Si(100)-(2×1), with one NH2 and one H on each dimer, and every NH2 on the same side of the row versus amorphous SiO2 with 4.1 OH per nm², initial uptake of MoOCl4 with no inhibitor, precursor at 10 Pa
functional: transition-state theory on optB88-vdW//r2SCAN+rVV10 (no better than guessing on published processes)
remark: r2SCAN+rVV10 missed its lab check on sticking probabilities; first steps on ideal surfaces, not a film's selectivity; one patch of a glass that a learned potential made; the slab has a lower form; this approach missed its lab check on selectivity
lg[R(nitrided Si)/R(SiO2)], T = 250 °C: 1.1
lg[R(nitrided Si)/R(SiO2)], T = 400 °C: 1.7
lg[R(nitrided Si)/R(SiO2)], T = 550 °C: 1.8